Calculated properties

With r2SCAN, we obtain for Ag1 K1 O2 (C2/c) ((001) biaxial strain, ε = +1.5%) a maximum distance from K to its first-shell neighbors of 2.982 Å and an out-of-plane strain normal to (001) of -0.469 %.

With HSE06, we obtain for Br4 K1 Pd1 Rb1 (Pmmm) (pressurized to 1.5 GPa) a maximum distance from K to its first-shell neighbors of 3.341 Å and a volumetric strain of -10.37 %.